Computed values

With LAK on r2SCAN geometries, we obtain for Ge-doped ZnO (P63mc, 2.78% of Zn sites substituted, 1.2×10²¹ cm⁻³) (neutral dopants in a periodic supercell, undoped r2SCAN lattice parameters, without SOC) (remark: not checked against measurements) a Fermi energy measured from the bottom of the conduction band in the dopant-free host with as many added electrons and a uniform neutralizing background of 1.653 eV. With r2SCAN+rVV10 + harmonic transition-state theory on rescaled r2SCAN geometries and vibrations, we obtain for migration of the boron interstitial in Mo in #229 (remark: the same calculation in r2SCAN missed its lab check on diffusivities) a log10 diffusivity (m²/s, T = 100 °C) of -23.8, a log10 diffusivity (m²/s, T = 400 °C) of -16.1, a log10 diffusivity (m²/s, T = 800 °C) of -12.6, an activation energy for diffusion from the Arrhenius slope at 400 °C of 1.28 eV and a log10 of the diffusion pre-exponential factor D_0 (m²/s) at 400 °C of -6.6.